First-principles data

Q: What does rev-vdW-DF2 give for the reaction Rh(acac)(cod)* + O* → Rh(cyclo[CH2CH2CHCHCH2CHCHCH])(acac)* + OH* on Rh(211) precovered with 7.9 O per nm² (1.78 nm² cell, acac: acetylacetonate, cod: 1,5-cyclooctadiene) (remark: the layer rearranges into a higher form than its reference, and a lower one may exist)?
A: The d(C–H) at the transition state for the bond being cleaved is 1.39 Å, the H–O distance in the transition state, forming bond is 1.30 Å, the TS imaginary mode frequency with a frozen slab (absolute value) is 1341 1/cm, the Q_ads^TS (Bader, net) is 0.32 e and the zero-point energy contribution to the forward activation barrier is -0.16 eV.